crystal  symmetry  system  theory  remark  result
monoclinic hafnium tin platinum sulfide (HfSnPt₂S₈)  P2/m, #10  ε_biax = +1% in the (001) plane  TM  -  density of electronic states g(E) within roughly 0.4 eV on either side of the Fermi level 0.208 states/eV per atom
trigonal intermetallic Ag₈CuSn₃  P3m1, #156  under 1 GPa  HSE06+D3(BJ)  doubtful  density of electronic states g(E) within roughly 0.4 eV on either side of the Fermi level 0.231 states/eV per atom
tetragonal ytterbium iron germanide (YbFe₂Ge₂)  I4/mmm, #139  without spin polarization  HSE06  -  density of electronic states g(E) within roughly 0.4 eV on either side of the Fermi level 0.678 states/eV per atom; total energy with respect to the ferromagnetically initialised solution 1475 meV per Fe atom
WTi2S2Se2Te2  P3m1  on the lattice of WMo2S2Se2Te2  rVV10  -  density of electronic states g(E) within roughly 0.4 eV on either side of the Fermi level 0.624 states/eV per atom
tetragonal barium bismuth carbide (Ba₃Bi₂C₇)  I4/mmm, #139  -  LDA  -  density of electronic states g(E) within roughly 0.4 eV on either side of the Fermi level 0.826 states/eV per atom
orthorhombic AgGaTe₂ (silver gallium telluride)  Amm2, #38  -2.4% [010] uniaxial strain, lateral dimensions fixed  PBEsol  -  density of electronic states g(E) within roughly 0.4 eV on either side of the Fermi level 0.254 states/eV per atom; strain energy 3.538 meV atom⁻¹; σ_uniaxial (tensile > 0) -1.544 GPa
orthorhombic dimolybdenum carbide  -  -  HSE06  -  density of electronic states g(E) within roughly 0.4 eV on either side of the Fermi level 0.425 states/eV per atom
CoNi4Fe3  I4/mmm  on the lattice of CoPt4Fe3  HSE06  doubtful: the cells may be in different spin or electronic states, so their differences needn't come from the stated change  density of electronic states g(E) within roughly 0.4 eV on either side of the Fermi level 0.407 states/eV per atom; spin polarization ratio near the Fermi energy -35.78 %